Simulation summary

According to GGA-PBEsol, orthorhombic perovskite ScCrO₃ (001) (5.0 Å thick film) (remark: not the ground state) has a largest on-site spin moment of 2.352 μB. According to r2SCAN+SOC, MoO₂ (Fm3̄m) has a largest on-site spin moment of 1.811 μB and a magnitude of the largest atomic orbital magnetic moment of 0.060 μB. According to GGA-PBEsol, Au substituting for Ni (next to 4 C) in CsNiC2N2Cl (I4/mmm) (1 in 4) has a largest on-site spin moment of 1.236 μB. At the HISS level, ordered Cs₀.₅Rb₀.₅GdSe₂ (P2/m) shows a largest on-site spin moment of 7.036 μB and a ΔE_mix vs. R3̄m RbGdSe₂ and R3̄m CsGdSe₂ of 5.127 meV atom⁻¹. According to r2SCAN+rVV10, TlFeBr₃ (001) (Pnma) (15.1 Å thick film) has a largest on-site spin moment of 3.605 μB. According to PBEsol+U, PdNiF₆ (112̄0) (R3̄) (12.3 Å thick film) has a largest on-site spin moment of 1.813 μB. According to DD-RSH-CAM, a Ge_B center (site 1 of 2) in huntite-type YAl₃B₄O₁₂ (1 out of 8) (remark: doubtful: differences from other cells or methods may come from unequal k-meshes, smearings or other settings) has a largest on-site spin moment of 0.388 μB. At the PBEsol+D3 level, Se substituting for Cl in Ag2ZnCl4 (I-4) (12.5% Se) (remark: doubtful: the cells may differ in a second way, such as a distortion that only some of them made, so their differences needn't come from the stated change) shows a largest on-site spin moment of 0.273 μB. At the AM05 level, Rb₂VCl₃F (100) (Immm) (10.5 Å thick film) (remark: not the ground state) shows a largest on-site spin moment of 2.778 μB. According to r2SCAN+rVV10, FeNb₂O₆ (010) (C2/m) (5.6 Å thick film) has a largest on-site spin moment of 3.518 μB. According to HSE06+D3(BJ), a 2D sheet of Li₂RuBr₆ (P3̄1m) (1 ML) has a largest on-site spin moment of 1.637 μB. According to GGA-PBEsol, a V_F× center in SrSnF₆ (R3̄) (cell size N_atoms = 32) (remark: doubtful: differences from other cells or methods may come from unequal k-meshes, smearings or other settings) has a largest on-site spin moment of 0.159 μB. At the DD-PBE0 level, a Cl_O center (6-fold site) in Ba₂Lu₂O₅ (P4/mmm) (1 out of 20) shows a largest on-site spin moment of 0.040 μB. At the r²SCAN level, a Ca_Na center in NaSc₂BiO₆ (R3) (1 out of 4) shows a largest on-site spin moment of 0.055 μB. At the r2SCAN+rVV10 level, Hg substituting for In (4-fold site) in In3AlSe6 (Cm) (1 in 12) shows a largest on-site spin moment of 0.152 μB. According to DD-RSH-CAM, a V_H× center in K₂CdAsH (P2₁/m) (cell size N_atoms = 30) (remark: doubtful: the result may have an error that comes from the set-up or the analysis) has a largest on-site spin moment of 0.076 μB.